Calculated properties

[DFT (r2SCAN)] Mn2K3O8 (0001) surface [R-3m]: work function = 3.8 eV